Simulation summary

[DFT-r2SCAN] tetragonal ZrNbAl6 [P4/mmm]: volume = 17 Å³ per atom
[r2SCAN+rVV10] P21/c MoO2(10-1) on F-43m AlSb(110): shortest distance across = 1.73 Å, interface dipole = 0.309 eV
[r2SCAN+rVV10 with HSE06 band edges] cubic In2O3 (110) on SiC (110) [F-43m]: valence offset (film less substrate) = -1.87 eV, conduction offset (film less substrate) = -1.49 eV
[r2SCAN+rVV10] Sr-terminated SrHfO3 (101) with a TiN (001) overlayer: spacing = 2.31 Å